[HSE06 on r²SCAN geometries] InGaZnO₄ in the amorphous phase, Zn atom (bonded to 4 O at 1.91 to 2.07 Å), defect-free, quenched sample 8 (remark: such values missed their lab check; a learned potential made the glass): quadrupole coupling C_Q of ⁶⁷Zn = 33.1 MHz
[DFT-r2SCAN] amorphous In-Zn oxide (In:Zn = 1:3), Zn atom (bonded to 4 O at 1.91 to 2.05 Å), defect-free, quenched sample 1 (remark: such values missed their lab check; a learned potential made the glass): quadrupole coupling C_Q of ⁶⁷Zn = 21.6 MHz, field-gradient asymmetry η = 0.72
[HSE06 on r²SCAN geometries] a-InGaZnO (In:Ga:Zn = 3:1:2), Zn atom (neighbours O at 1.93, 2.00 and 2.04 Å; H at 1.67 Å; nearest metal Zn at 2.66 Å; 1.67 Å from the defect) at an O vacancy holding one H (charge +1; as H on metal; the missing O was bonded to 2 In and 2 Zn; nearest metals Zn at 1.9 Å, In at 2.1 Å, In at 2.9 Å, Zn at 3.1 Å and Ga at 3.1 Å) (remark: such values missed their lab check; a learned potential made the glass): quadrupole coupling C_Q of ⁶⁷Zn = 18.8 MHz, field-gradient asymmetry η = 0.71
[DFT-r2SCAN] a-InGaZnO (In:Ga:Zn = 4:2:3), Zn atom (bonded to 4 O; 3.40 Å from the defect) at an O vacancy (charge 0; the missing O was bonded to 3 In and 1 Zn; nearest metals Zn at 1.8 Å, In at 2.1 Å, In at 2.6 Å, In at 2.7 Å and Ga at 3.1 Å) (remark: such values missed their lab check; a learned potential made the glass): quadrupole coupling C_Q of ⁶⁷Zn = 23.6 MHz, field-gradient asymmetry η = 0.23
[LAK on r²SCAN geometries] amorphous In-Ga-Zn oxide (In:Ga:Zn = 1:3:6), Zn atom (bonded to 5 O; to 4 O without the defect; 2.51 Å from the defect) at interstitial H (charge +1; as a hydroxyl; nearest metals Zn at 2.4 Å, Zn at 2.5 Å, Zn at 2.6 Å, Zn at 2.8 Å and Zn at 2.9 Å) (remark: such values missed their lab check; a learned potential made the glass; includes a lasting rearrangement of the glass): quadrupole coupling C_Q of ⁶⁷Zn = 21.8 MHz
[LAK on r²SCAN geometries] amorphous In-Ga-Zn oxide (In:Ga:Zn = 1:1:4), Zn atom (bonded to 5 O; to 4 O without the defect; 2.43 Å from the defect) at interstitial H (charge +1; as a hydroxyl; nearest metals Zn at 2.3 Å, Zn at 2.4 Å, Zn at 2.4 Å, Zn at 2.6 Å and Zn at 2.7 Å) (remark: such values missed their lab check; a learned potential made the glass; includes a lasting rearrangement of the glass): quadrupole coupling C_Q of ⁶⁷Zn = -12.8 MHz
[LAK on r²SCAN geometries] amorphous In-Zn mixed oxide with a molar In-to-Zn ratio of 1:5, Zn atom (bonded to 4 O; 2.45 Å from the defect) at interstitial H (charge +1; as a hydroxyl; nearest metals Zn at 2.4 Å, Zn at 2.4 Å, Zn at 2.4 Å, Zn at 2.5 Å and Zn at 2.5 Å) (remark: such values missed their lab check; a learned potential made the glass): quadrupole coupling C_Q of ⁶⁷Zn = 7.9 MHz
[DFT-r2SCAN] amorphous Ga-Zn mixed oxide with a molar Ga-to-Zn ratio of 1:5, Zn atom (bonded to 4 O at 1.94 to 2.15 Å), defect-free, quenched sample 1 (remark: such values missed their lab check; a learned potential made the glass): quadrupole coupling C_Q of ⁶⁷Zn = 20.9 MHz, field-gradient asymmetry η = 0.49
[LAK on r²SCAN geometries] a-InGaZnO (In:Ga:Zn = 3:1:1), Zn atom (bonded to 4 O at 1.92 to 2.01 Å), defect-free, quenched sample 4 (remark: such values missed their lab check; a learned potential made the glass): quadrupole coupling C_Q of ⁶⁷Zn = -18.3 MHz
[LAK on r²SCAN geometries] a-InGaZnO (In:Ga:Zn = 5:1:6), Zn atom (bonded to 3 O; 2.76 Å from the defect) at an O vacancy holding two H (charge +2; as one H on metal and a hydroxyl; the missing O was bonded to 1 In and 3 Zn; nearest metals Zn at 1.8 Å, In at 2.0 Å, Zn at 2.4 Å, Zn at 2.4 Å and In at 3.6 Å) (remark: such values missed their lab check; a learned potential made the glass; includes a lasting rearrangement of the glass): quadrupole coupling C_Q of ⁶⁷Zn = 54.3 MHz
[LAK on r²SCAN geometries] a-InGaZnO (In:Ga:Zn = 1:3:2), Zn atom (bonded to 4 O; 3.77 Å from the defect) at an O vacancy holding one H (charge -1; as H on metal; the missing O was bonded to 2 In and 1 Ga; nearest metals Ga at 1.8 Å, In at 1.8 Å, In at 2.0 Å, Ga at 3.2 Å and Ga at 3.2 Å) (remark: such values missed their lab check; a learned potential made the glass; it may ionize in a larger cell; metals trap two of the electrons, and in HSE06 such forms are almost never as stable as charge +1): quadrupole coupling C_Q of ⁶⁷Zn = 21.5 MHz
[DFT-r2SCAN] a-InGaZnO (In:Ga:Zn = 2:1:1), Zn atom (bonded to 4 O; 2.85 Å from the defect) at an O vacancy holding one H (charge +1; as H on metal; the missing O was bonded to 1 Ga and 2 Zn; nearest metals Ga at 1.9 Å, Zn at 2.0 Å, Zn at 2.8 Å, Zn at 3.0 Å and Zn at 3.3 Å) (remark: such values missed their lab check; a learned potential made the glass): quadrupole coupling C_Q of ⁶⁷Zn = 19.9 MHz, field-gradient asymmetry η = 0.55